DD-RSH-CAM gives an interstitial tungsten atom (W_i) in rutile titanium dioxide (remark: the guest may have taken a host atom's site; this charge state isn't settled) a nearest-neighbor W-O distance (charge state +6) of 1.77 Å and a nearest-neighbor W-O distance (charge state +4) of 1.84 Å.
DD-RSH-CAM predicts that a tungsten-for-yttrium substitution (W_Y) in cubic yttrium oxide (on the 8a site with 6 O neighbours at a mean 2.28 Å) has a nearest-neighbor W-O distance (charge state +3) of 1.93 Å, an off-center distance of the W dopant, charge state +3 of 0.00 Å, a nearest-neighbor W-O distance (charge state +2) of 2.00 Å, an off-center distance of the W dopant, charge state +2 of 0.00 Å, a nearest-neighbor W-O distance (charge state +1) of 2.06 Å and an off-center distance of the W dopant, charge state +1 of 0.00 Å.
DFT (r2SCAN) predicts that an interstitial tungsten atom (W_i) in disilicon dinitride oxide in #36 has a nearest-neighbor W-O distance (charge state +2) of 2.20 Å, a nearest-neighbor W-N distance (charge state +1) of 2.21 Å, a nearest-neighbor W-N distance (charge state 0) of 2.19 Å, a nearest-neighbor W-N distance (charge state -1) of 2.21 Å, a nearest-neighbor W-N distance (charge state -2) of 2.18 Å and a nearest-neighbor W-N distance (charge state -3) of 2.24 Å.
DFT (r2SCAN) gives a tungsten-for-aluminum substitution (W_Al) in YAG (YAG) in #230 (on the 16a site with 6 O neighbours at a mean 1.92 Å) a nearest-neighbor W-O distance (charge state +1) of 2.01 Å, an off-center distance of the W dopant, charge state +1 of 0.00 Å, a nearest-neighbor W-O distance (charge state 0) of 2.11 Å, an off-center distance of the W dopant, charge state 0 of 0.00 Å, a nearest-neighbor W-O distance (charge state -1) of 2.08 Å and an off-center distance of the W dopant, charge state -1 of 0.23 Å.
DFT (r2SCAN) predicts that W on Zr's site in Pb2ZrTiO6 in R3m has a nearest-neighbor W-O distance (charge state +2) of 1.83 Å, an off-center distance of the W dopant, charge state +2 of 0.06 Å, a nearest-neighbor W-O distance (charge state +1) of 1.80 Å and an off-center distance of the W dopant, charge state +1 of 0.09 Å.
DD-RSH-CAM gives a tungsten-for-zirconium substitution (W_Zr) in monoclinic zirconia in #14 a nearest-neighbor W-O distance (charge state -1) of 2.04 Å, an off-center distance of the W dopant, charge state -1 of 0.10 Å, a nearest-neighbor W-O distance (charge state -2) of 2.11 Å and an off-center distance of the W dopant, charge state -2 of 0.18 Å.
hybrid DFT (HSE06) predicts that W on Ti's site in cubic SrTiO3 in Pm-3m has a nearest-neighbor W-O distance (charge state +2) of 1.90 Å and an off-center distance of the W dopant, charge state +2 of 0.00 Å.
DD-RSH-CAM predicts that W on Hf's site in monoclinic HfO2 in P21/c has a nearest-neighbor W-O distance (charge state -1) of 2.04 Å, an off-center distance of the W dopant, charge state -1 of 0.10 Å, a nearest-neighbor W-O distance (charge state -2) of 2.03 Å and an off-center distance of the W dopant, charge state -2 of 0.45 Å.
hybrid DFT (HSE06) gives an interstitial tungsten atom (W_i) in rutile tin dioxide (remark: the guest may have taken a host atom's site; this charge state isn't settled) a nearest-neighbor W-O distance (charge state +6) of 1.77 Å and a nearest-neighbor W-O distance (charge state +5) of 1.78 Å.
DFT (r2SCAN) gives an interstitial tungsten atom (W_i) in LiNbO3-type lithium tantalate a nearest-neighbor W-O distance (charge state +1) of 2.10 Å and a nearest-neighbor W-O distance (charge state 0) of 2.15 Å.
hybrid DFT (HSE06) predicts that an interstitial tungsten atom (W_i) in tetragonal perovskite barium titanate (remark: the perfect host is probably unstable at 0 K; the guest may have taken a host atom's site; this charge state isn't settled) has a nearest-neighbor W-O distance (charge state +6) of 1.79 Å, a nearest-neighbor W-O distance (charge state +5) of 1.83 Å, a nearest-neighbor W-O distance (charge state +4) of 1.85 Å and a nearest-neighbor W-O distance (charge state +3) of 1.86 Å.
DFT (r2SCAN) gives a tungsten-for-hafnium substitution (W_Hf) in HZO in #2 (an ordered alloy) a nearest-neighbor W-O distance (charge state 0) of 2.02 Å, an off-center distance of the W dopant, charge state 0 of 0.04 Å, a nearest-neighbor W-O distance (charge state -1) of 2.05 Å, an off-center distance of the W dopant, charge state -1 of 0.11 Å, a nearest-neighbor W-O distance (charge state -2) of 2.10 Å and an off-center distance of the W dopant, charge state -2 of 0.16 Å.
DFT (r2SCAN) gives an interstitial tungsten atom (W_i) in ceria (CeO2) a nearest-neighbor W-O distance (charge state +6) of 1.84 Å, a nearest-neighbor W-O distance (charge state +4) of 2.12 Å, a nearest-neighbor W-O distance (charge state +3) of 2.16 Å and a nearest-neighbor W-O distance (charge state +2) of 2.19 Å.
DFT (r2SCAN) predicts that interstitial W in alpha-quartz GeO2 in P3121 has a nearest-neighbor W-O distance (charge state +4) of 1.73 Å and a nearest-neighbor W-O distance (charge state +2) of 1.77 Å.
DFT (r2SCAN) gives a tungsten-for-gallium substitution (W_Ga) in alpha-gallium oxide a nearest-neighbor W-O distance (charge state +3) of 1.84 Å, an off-center distance of the W dopant, charge state +3 of 0.07 Å, a nearest-neighbor W-O distance (charge state +2) of 1.84 Å, an off-center distance of the W dopant, charge state +2 of 0.08 Å, a nearest-neighbor W-O distance (charge state +1) of 1.99 Å and an off-center distance of the W dopant, charge state +1 of 0.06 Å.
DD-RSH-CAM gives an interstitial tungsten atom (W_i) in cuprous oxide in #224 (remark: this charge state isn't settled) a nearest-neighbor W-O distance (charge state +3) of 1.85 Å, a nearest-neighbor W-O distance (charge state +1) of 1.83 Å and a nearest-neighbor W-O distance (charge state 0) of 1.79 Å.